DFT results

crystal  space group  case  functional  average volume per atom [Å^3/atom]
Nb<sub>3</sub>Mn<sub>5</sub>Co<sub>3</sub>Zn  P3m1  -  PET-OMat-S (machine-learned potential)  12.8
Rh<sub>5</sub>Al<sub>3</sub>  Cmmm  -0.5% (001) biaxial strain  r²SCAN  13.5
RhAl7  P-6m2  at 10 GPa  GGA-PBEsol  15.0
Ti<sub>2</sub>CoMg  F-43m  -  LDA  14.3
Cu<sub>9</sub>In<sub>4</sub>  P-43m  at 7.5 GPa  GGA-PBEsol  13.5
Hf<sub>4</sub>ZrRh  P4/mmm  -0.5% uniaxial deformation along [001]  PET-OMAD-S (machine-learned potential)  20.0
SbAl<sub>3</sub>N<sub>4</sub>  Cm  -  GGA-PBEsol  14.2
Li<sub>7</sub>Al<sub>3</sub>  C2/m  -  GGA-PBEsol  15.9
PdPt<sub>3</sub>Se<sub>8</sub>  R-3  -  GGA-PBEsol  19.3
Sr<sub>2</sub>AgO<sub>2</sub>I  R-3m  -  r²SCAN  25.0
Hf<sub>4</sub>CN<sub>3</sub>  Cmmm  -  r²SCAN  11.7
Ni2AgCu6Sn3  Imm2  at 5 GPa  GGA-PBEsol  13.5
Sb4AlN3As2  Cm  -  r²SCAN  21.4
MgTiRh<sub>4</sub>Zn<sub>2</sub>  P4/mmm  -  GGA-PBEsol  13.7
Mg4La4Li3CdIn4  P-43m  -  PET-OMat-S (machine-learned potential)  25.7
Ti<sub>2</sub>Co<sub>3</sub>Al  R-3m  -  WC  12.5